First-principles data

Ag7 Au4 [#187] / r²SCAN+SOC / average DOS within approximately ±0.4 eV of the Fermi level 0.269 states/eV per atom
Al1 Cu3 Pt1 [#160] / HISS / average DOS within approximately ±0.4 eV of the Fermi level 0.303 states/eV per atom
ordered Nb5Mo0.5W0.5 [#12] / vdW-DF3-opt2 / average DOS within approximately ±0.4 eV of the Fermi level 1.183 states/eV per atom
A15 Mo3Ir, substitutional Au impurity at the Mo site, 1 in 24 / DFT (r2SCAN) / average DOS within approximately ±0.4 eV of the Fermi level 0.883 states/eV per atom
ordered La3GeTe1.5S0.5 [#2] / HSE12s / average DOS within approximately ±0.4 eV of the Fermi level 0.314 states/eV per atom
Mo2C [P-31m], Hf substituting for Mo, 1 in 18 / DFT (r2SCAN) / average DOS within approximately ±0.4 eV of the Fermi level 0.586 states/eV per atom
Ba6Pt2Au [P-31m], La substituting for Ba, 1 in 18 / DFT (PBEsol) / average DOS within approximately ±0.4 eV of the Fermi level 0.683 states/eV per atom
Zr2PdSb3 [P-4m2], neutral Pd vacancy, 24-atom cell / hybrid DFT (HSE06) / average DOS within approximately ±0.4 eV of the Fermi level 0.382 states/eV per atom
Co6 Si4 Zr1 [#187], neutral Si-site vacancy (6-fold site), 33-atom cell / r²SCAN+rVV10 (remark: doubtful) / average DOS within approximately ±0.4 eV of the Fermi level 0.537 states/eV per atom / electron spin polarization in an energy window around EF -10.59 % / total magnetic moment per cell 5.152 μ_B / largest single-site spin moment (m_max) 1.445 μ_B
Fe2B (diiron boride) [#140], substitutional Ga impurity at the B site, 25% Ga / DFT (PBEsol) / average DOS within approximately ±0.4 eV of the Fermi level 0.836 states/eV per atom / electron spin polarization in an energy window around EF -20.51 % / total magnetic moment per cell 15.06 μ_B / largest single-site spin moment (m_max) 1.947 μ_B
WV2O6 [P42/mnm], Cl substituting for O (site 1 of 2), 1 in 24 / DFT (PBEsol) / average DOS within approximately ±0.4 eV of the Fermi level 0.503 states/eV per atom / electron spin polarization in an energy window around EF 46.86 % / total magnetic moment per cell 10.38 μ_B / largest single-site spin moment (m_max) 1.289 μ_B
Fe2 O9 Sr3 Ti1 [#164], neutral Sr-site vacancy (site 1 of 2), 45-atom cell / r²SCAN+rVV10 / average DOS within approximately ±0.4 eV of the Fermi level 0.192 states/eV per atom / electron spin polarization in an energy window around EF 25.96 % / total magnetic moment per cell 22.02 μ_B / largest single-site spin moment (m_max) 3.090 μ_B
Ag3 Ca2 Sc1 [#123], neutral Ca-site vacancy, 24-atom cell / DFT (PBEsol) / average DOS within approximately ±0.4 eV of the Fermi level 0.727 states/eV per atom
YHfCo4 [F-43m] / DFT (PBEsol) / average DOS within approximately ±0.4 eV of the Fermi level 1.252 states/eV per atom / electron spin polarization in an energy window around EF -35.20 % / largest single-site spin moment (m_max) 0.750 μ_B
B4 Co4 Fe3 Ni1 [#38], substitutional Cu impurity at the Co site (next to 4 B, 2 Co and 9 Fe), 1 in 12 / DFT (PBEsol) / average DOS within approximately ±0.4 eV of the Fermi level 0.926 states/eV per atom / electron spin polarization in an energy window around EF -32.86 % / total magnetic moment per cell 25.1 μ_B / largest single-site spin moment (m_max) 1.845 μ_B
C3 Hf2 V1 [#164], substitutional Ge impurity at the C site (next to 3 Hf and 3 V), 1 in 12 / MS-PBEl / average DOS within approximately ±0.4 eV of the Fermi level 0.335 states/eV per atom
In5Ga2Sn4 [C2/m], Pb substituting for Sn (8-fold site), 1 in 12 / WC (remark: doubtful) / average DOS within approximately ±0.4 eV of the Fermi level 0.452 states/eV per atom
Ga1 Nb2 Zn3 [#166], neutral Ga antisite on the Nb site, 24-atom cell / DFT (LDA) / average DOS within approximately ±0.4 eV of the Fermi level 0.482 states/eV per atom
Hf2 Nb2 S10 Zr1 [#156], neutral Li at an interstitial site, 45-atom cell / rVV10 / average DOS within approximately ±0.4 eV of the Fermi level 0.397 states/eV per atom
Mo5 Ta1 W2 [#139] / DFT (r2SCAN) / average DOS within approximately ±0.4 eV of the Fermi level 0.456 states/eV per atom
Ba6 Pt1 Sb2 [#157], substitutional Ge impurity at the Sb site, 1 in 6 / r²SCAN+SOC / average DOS within approximately ±0.4 eV of the Fermi level 0.798 states/eV per atom
Mo1 Re1 S3 Se1 [#8], neutral S antisite on the Re site (next to 6 S), 24-atom cell / optB88-vdW / average DOS within approximately ±0.4 eV of the Fermi level 0.339 states/eV per atom
Ca1 Ge1 Pt1 [#198] / DFT (PBEsol) / average DOS within approximately ±0.4 eV of the Fermi level 0.316 states/eV per atom / G_VRH 8.83 GPa / VRH Young's modulus 25.54 GPa / elastic tensor component C11 81.42 GPa / elastic tensor component C12 79.10 GPa / elastic tensor component C44 24.15 GPa
La5 O12 Sn2 [#12] / r²SCAN+SOC / average DOS within approximately ±0.4 eV of the Fermi level 0.846 states/eV per atom
MgLa2Pd3As4 [P-4m2], neutral Pd vacancy (4-fold site), 40-atom cell / DFT (r2SCAN) / average DOS within approximately ±0.4 eV of the Fermi level 0.327 states/eV per atom
ordered ZrPdCuGa0.5Al0.5 [#115], neutral Al antisite on the Ga site, 32-atom cell / DFT (r2SCAN) / average DOS within approximately ±0.4 eV of the Fermi level 0.391 states/eV per atom
Ti3ZnO [Cmcm] / DFT (LDA) / average DOS within approximately ±0.4 eV of the Fermi level 0.752 states/eV per atom
Sc3Zn9Al2 [C2/m], Zr substituting for Sc (12-fold site), 1 in 6 / DFT (PBEsol) / average DOS within approximately ±0.4 eV of the Fermi level 0.470 states/eV per atom
ScTi7Ni4 [Cm], close pair / hybrid DFT (HSE06) / average DOS within approximately ±0.4 eV of the Fermi level 0.577 states/eV per atom
Hf3 N4 V1 [#166], substitutional Nb impurity at the Hf site (site 1 of 3), 5.56% Nb / MS1 / average DOS within approximately ±0.4 eV of the Fermi level 0.389 states/eV per atom
ordered Hf0.5Zr0.5Cr2 [#216], substitutional Ti impurity at the Hf site, 1 in 4 / MS2 / average DOS within approximately ±0.4 eV of the Fermi level 0.802 states/eV per atom
δ3-molybdenum mononitride, substitutional Cr impurity at the Mo site (site 1 of 2), 1 in 16 / WC / average DOS within approximately ±0.4 eV of the Fermi level 0.409 states/eV per atom